LAK gives CoSiTa in Pnma (r2SCAN-relaxed structure, b < a < c) a v$_{F}$ (Fermi-surface average) of 2.56 ×10⁵ m/s.
LAK predicts that aluminum in Fm-3m (r2SCAN-relaxed structure) has a v$_{F}$ (Fermi-surface average) of 16.9 ×10⁵ m/s.
r²SCAN + spin-orbit coupling gives As$_{4}$CaRh$_{6}$ in P-6m2 (r2SCAN-relaxed structure) a v$_{F}$ (Fermi-surface average) of 3.40 ×10⁵ m/s.
PBEsol predicts that cubic strontium disilicide (r2SCAN-relaxed structure) (remark: it has a gap, or nearly one, in some functional, so may be no metal) has a v$_{F}$ (Fermi-surface average) of 3.09 ×10⁵ m/s.
LAK gives BaPd5 in P6/mmm (r2SCAN structure) a v$_{F}$ (Fermi-surface average) of 4.07 ×10⁵ m/s.
HSE06 gives YRu2Si2 in I4/mmm (r2SCAN structure) a v$_{F}$ (Fermi-surface average) of 6.89 ×10⁵ m/s.
r2SCAN predicts that GeIr in Pnma (r2SCAN-relaxed structure, b < a < c) has a v$_{F}$ (Fermi-surface average) of 5.94 ×10⁵ m/s.
r2SCAN predicts that CoPPd in P4/nmm (r2SCAN-relaxed structure) has a v$_{F}$ (Fermi-surface average) of 4.22 ×10⁵ m/s.
PBEsol predicts that CaLiSi$_{2}$ in Pnma (r2SCAN-relaxed structure, b < a < c) has a v$_{F}$ (Fermi-surface average) of 4.41 ×10⁵ m/s.
HSE06 gives InNa$_{2}$ in C222$_{1}$ (r2SCAN-optimized geometry with lattice parameters a < c < b) (remark: its Fermi surface is small, so slight doping could change this greatly) a v$_{F}$ (Fermi-surface average) of 4.23 ×10⁵ m/s.
PBEsol predicts that CaPdSn$_{2}$ in Cmcm (r2SCAN-optimized geometry with lattice parameters a < c < b) has a v$_{F}$ (Fermi-surface average) of 7.90 ×10⁵ m/s.
r2SCAN gives Au$_{2}$InLu$_{2}$ in P4/mbm (r2SCAN-relaxed structure) a v$_{F}$ (Fermi-surface average) of 6.22 ×10⁵ m/s.
PBEsol predicts that calcium nickel nitride in P4$_{2}$/mmc (r2SCAN-relaxed structure) has a v$_{F}$ (Fermi-surface average) of 4.50 ×10⁵ m/s.
PBEsol gives Ba$_{2}$Mg$_{3}$Si$_{4}$ in C2/m (r2SCAN-relaxed structure, b < a < c) a v$_{F}$ (Fermi-surface average) of 3.57 ×10⁵ m/s.
PBEsol gives La4Pb3 in I-43d (r2SCAN structure) (remark: its Fermi surface is small, so slight doping could change this greatly; it has a gap, or nearly one, in some functional, so may be no metal) a v$_{F}$ (Fermi-surface average) of 3.15 ×10⁵ m/s.
r2SCAN predicts that GeRh$_{2}$ in Pnma (r2SCAN-relaxed structure, b < a < c) has a v$_{F}$ (Fermi-surface average) of 2.66 ×10⁵ m/s.